## an interstitial O2 molecule in amorphous In-Zn oxide (In:Zn = 1:5), at a site beside a void where it rests at charge 0 as a triplet O2 molecule, with O bonded to Zn at 2.27 Å, and O bonded to Zn at 2.34 Å, Zn at 2.50 Å
DFT-HSE06 results
remark: a learned potential made the glass; not checked against measurements, and a related check on crystals missed; one site in one model
effective correlation energy U: 1.02 eV

## gas-phase reaction AlHBr2 → AlBr + HBr
r2SCAN+rVV10//PBE0-D3(BJ) results
remark: the same calculation in ωB97M-V missed its lab check
reaction enthalpy at 298 K: 231.1 kJ/mol

## dysprosium sesquioxide (Ia-3), substitutional F on the O site (F<sub>O</sub>)
DFT-r2SCAN results
remark: this charge state isn't settled
distance from the F atom to its nearest neighbour, Dy (charge 0): 2.35 Å
displacement of the F atom from the lattice site (charge 0): 0.04 Å

## (O<sub>2</sub>)_i in a-InZnO (In:Zn = 2:1), at a site beside a void where it rests at charge 0 as a triplet O2 molecule, with O bonded to no metal, and O bonded to In at 2.56 Å
HISS results
remark: a learned potential made the glass; not checked against measurements, and a related check on crystals missed; one site in one model
transition level below conduction band (0/-2): 0.78 eV
transition level below conduction band (0/-1): 0.70 eV
transition level below conduction band (-1/-2): 0.87 eV